DFT results

ωB97M-V//ωB97X-D3(BJ) gives gaseous OAc⁻ (anion of: the neutral radical of the acetato ligand) a ground-state spin multiplicity of 1. ωB97M-V//ωB97X-D3(BJ) gives gaseous Rh(PH3)⁻ (anion of: (phosphine)rhodium) (remark: a ground state's spin is unsure; more diffuse functions might bind the anion more) a ground-state spin multiplicity of 3. ωB97M-V//ωB97X-D3(BJ) predicts that gaseous BH(NH2)⁻ (anion of: amidohydridoboron) (remark: more diffuse functions might bind the anion more; the ion is at best metastable) has a ground-state spin multiplicity of 1. ωB97M-V//ωB97X-D3(BJ) gives gaseous AlH2(NH3)⁻ (in loosely held pieces, anion of: amminedihydridoaluminium) a ground-state spin multiplicity of 1.